Calculated properties

formula	system	method	remark	result
otherwise clean InP(110)	reaction H2(g) + CH3* → H* + CH4(g) (exchange with a surface group; the molecule's H atom bonds to the surface group's C atom, and the rest of the molecule stays on the surface) at a surface In atom, a neighbouring P bears H, 1.47 nm² cell	r²SCAN+rVV10	-	Bader partial charge of the reacting indium atom at the transition state 1.04 e; Bader partial charge of the reacting carbon atom at the transition state -0.41 e
hydroxylated m-ZrO$_{2}$($\bar{1}$11) at a bridging OH coverage of 4.5 nm⁻²	C atom (bonded to 3 H and N; one of 4 alike) of intact adsorbed Hf(NEtMe)4, adsorbed at an areal density of 0.75/nm²	r²SCAN+rVV10	at best metastable, as a reacted form is lower; a bond of the surface opens	distance from C to its nearest bonded H neighbour 1.09 Å; length of the longest carbon–hydrogen bond 1.10 Å; d(C–N) 1.48 Å; height along the surface normal, measured from the adsorbate-free slab's topmost heavy atom 1.8 Å
reaction in which Br$_{2}$ in water oxidizes the zinc–tellurium bond of the ZnTe model cluster Zn(OH)(H$_{2}$O)$_{2}$-TeH	3 additional explicit water molecules, 1 M etchant, stepwise oxidation	ωB97M-V/SMD//B3LYP-D4	this method missed its lab check; a structure keeps a stray imaginary mode; includes the metal's uptake of water; the metal may hold too few waters	Gibbs energy ΔG of the post-reactive complex relative to the reactants at infinite separation (25 °C) -195.8 kJ/mol
clean Ge(111)-(2×2) with adatoms	reaction GaCl3(g) → GaCl2* + Cl* (dissociative adsorption; GaCl2 goes to the Ge rest atom and Cl to the Ge adatom) at an adatom and the nearest rest atom (bare Ge and bare Ge), cell cross-section 1.66 nm² parallel to the surface	r²SCAN+rVV10	-	transition-state interatomic distance of the Ga–Ge bond made in the reaction 2.41 Å; transition-state interatomic distance of the Cl–Ge bond made in the reaction 2.23 Å; TS bond length of the Ga–Cl bond that is cleaved 3.55 Å; lower bound on the imaginary frequency of the transition state 43 1/cm